Crystal  Symmetry  System  Method  Remark  Result
AlIn₃GeO₈  Cm  -  DFT-r2SCAN  -  softest optical mode frequency at q = 0 (negative if unstable) 47.04 cm⁻¹; average high-frequency dielectric constant 3.944; n_∞ (orientational average) 1.986
Bi2S2Se  R-3m  -0.8% uniaxial strain along [1-100]  rVV10  -  softest optical mode frequency at q = 0 (negative if unstable) 41.41 cm⁻¹
ZrNiAuAl  P-6m2  -  SevenNet-0 (machine-learned potential)  -  softest optical mode frequency at q = 0 (negative if unstable) 62.24 cm⁻¹
La2NCl  R-3m  -  DFT-PBEsol  -  softest optical mode frequency at q = 0 (negative if unstable) 108.2 cm⁻¹; phonon contribution to the basal-plane electrical resistivity at room temperature 15.27 μΩ·cm; c-axis ρ_e-ph at room temperature 181.8 μΩ·cm; electron-phonon coupling parameter 0.155; electron mean free path (EMFP) at room temperature 15.27 nm
HfTaCu  P4/nmm  -  DFT-HSE06  -  softest optical mode frequency at q = 0 (negative if unstable) 70.77 cm⁻¹
LaZr₃Al₈  P3m1  -  PET-OMat-S (machine-learned potential)  -  softest optical mode frequency at q = 0 (negative if unstable) 107.7 cm⁻¹
In₃RhGa₂  Immm  with the lattice vectors of Mg₃RhGa₂  DFT-PBEsol  -  softest optical mode frequency at q = 0 (negative if unstable) 37.95 cm⁻¹
Pt₂S₂SeTe  P3m1  -  rev-vdW-DF2  -  softest optical mode frequency at q = 0 (negative if unstable) 35.06 cm⁻¹
monoclinic indium tantalate  -  under biaxial strain of +1% in the (001) plane, other dimensions fixed  PET-OMat-S (machine-learned potential)  -  softest optical mode frequency at q = 0 (negative if unstable) 100.1 cm⁻¹
sulfur  Cmcm  at p = 8 GPa  DFT (LDA)  -  softest optical mode frequency at q = 0 (negative if unstable) 116.4 cm⁻¹
PbBi₂TiO₆  R3  -  DFT-r2SCAN  -  softest optical mode frequency at q = 0 (negative if unstable) 78.40 cm⁻¹
YInAl2N4  I-4  +1.5% biaxial strain in the (001) plane  DFT-PBEsol  -  softest optical mode frequency at q = 0 (negative if unstable) 168.0 cm⁻¹
HfSeH₂  Pmn2₁  -  DFT-r2SCAN  -  softest optical mode frequency at q = 0 (negative if unstable) 81.23 cm⁻¹
MgNi2Ga  P4/mmm  -  vdW-DF-cx  -  softest optical mode frequency at q = 0 (negative if unstable) 127.2 cm⁻¹
SrCuSn₂Si  I4mm  with the lattice vectors of SrPtSn₂Si  DFT-HSE06  -  softest optical mode frequency at q = 0 (negative if unstable) 83.20 cm⁻¹
NbVRh₂Pt₂Zn₂  C222  -  DFT-HSE06  -  softest optical mode frequency at q = 0 (negative if unstable) 93.09 cm⁻¹
HfSn₃S₈  R-3m  -  DFT-PBEsol  -  softest optical mode frequency at q = 0 (negative if unstable) 29.82 cm⁻¹; isotropic average of the lattice thermal conductivity tensor at room temperature 2.500 W m-1 K-1; in-plane (⊥ c) lattice thermal conductivity at room temperature 2.340 W m-1 K-1; lattice thermal conductivity κ_L along c at room temperature 2.819 W m-1 K-1; lattice thermal conductivity (κ_xx + κ_yy + κ_zz)/3 at room temperature with one isotope per element 2.522 W m-1 K-1
BeMg₄S₅  I-4m2  -  DFT-PBEsol  -  softest optical mode frequency at q = 0 (negative if unstable) 70.81 cm⁻¹; average high-frequency dielectric constant 4.393; n_∞ (orientational average) 2.096; n_e − n_o -0.016
Pb2CaMoO6  C2/m  on the lattice of Ba2CaMoO6  SevenNet-0+D3(BJ) (machine-learned potential)  -  softest optical mode frequency at q = 0 (negative if unstable) 20.00 cm⁻¹
Ba₆PtAg  Amm2  -  DFT-HSE06  -  softest optical mode frequency at q = 0 (negative if unstable) -26.32 cm⁻¹
Heusler MnIr₂Al  -  -  HISS  -  softest optical mode frequency at q = 0 (negative if unstable) 169.9 cm⁻¹
EuIrGe₂  R-3m  -  DFT-PBEsol  doubtful: differences from other cells or methods may come from unequal k-meshes, smearings or other settings  softest optical mode frequency at q = 0 (negative if unstable) 92.94 cm⁻¹
RhTeS2  C2/m  +2.4% biaxial strain in the (001) plane  PET-OMat-S (machine-learned potential)  -  softest optical mode frequency at q = 0 (negative if unstable) 58.19 cm⁻¹
LiGaSeS  I2₁2₁2₁  (001) in-plane biaxial strain of -1.5%  DFT-PBEsol  -  softest optical mode frequency at q = 0 (negative if unstable) 81.28 cm⁻¹; average high-frequency dielectric constant 5.595; n_∞ (orientational average) 2.365
CsTlO2  R-3m  -2.25% biaxial strain in the (0001) plane  DFT-r2SCAN  -  softest optical mode frequency at q = 0 (negative if unstable) 52.28 cm⁻¹; average high-frequency dielectric constant 4.990; n_∞ (orientational average) 2.234
ScPt₂Zn₃  P6/mmm  (0001) in-plane biaxial strain of -0.5%  DFT-HSE06  -  softest optical mode frequency at q = 0 (negative if unstable) 36.67 cm⁻¹
boron phosphide  P-6m2  -3% strain applied along the [1-100] axis  DFT (LDA)  -  softest optical mode frequency at q = 0 (negative if unstable) 40.14 cm⁻¹
SiGe  Fmmm  -  Tersoff (force field)  doubtful: it relaxed to a cell whose proportions differ from the given one's by over 8%  softest optical mode frequency at q = 0 (negative if unstable) 200.1 cm⁻¹
Be₂PN₃  Cmc2₁  +1.5% [001] uniaxial strain, lateral dimensions fixed  r²SCAN+D3(BJ)-ATM  -  softest optical mode frequency at q = 0 (negative if unstable) 330.0 cm⁻¹; average high-frequency dielectric constant 4.361; n_∞ (orientational average) 2.088
ZrIr₅P  P4/mmm  -  DFT-HSE06  -  softest optical mode frequency at q = 0 (negative if unstable) 108.0 cm⁻¹
Co₇Al  Fm-3m  -0.75% strain applied along the [001] axis  PET-OMat-S (machine-learned potential)  -  softest optical mode frequency at q = 0 (negative if unstable) 89.01 cm⁻¹
strontium carbide  P4₂/mnm  -  DFT (LDA)  -  softest optical mode frequency at q = 0 (negative if unstable) -98.97 cm⁻¹